First-principles data

formula  method  Ti-L bond length in the reactant (L = leaving ligand, bound through Cl) [angstrom]  Σ(Wiberg-Mayer bond orders) to the leaving ligand  reciprocal of the compliance constant of the bond that breaks [N/m]  net charge on the dissociating ligand in the undissociated reactant from Bader analysis [e]  vertical bond dissociation energy, electronic energy only [kJ mol⁻¹]
gas-phase reaction TiCl2(OH)2 → TiCl(OH)2 + Cl  PBE0-D3(BJ)  2.200  0.96  239  -0.59  440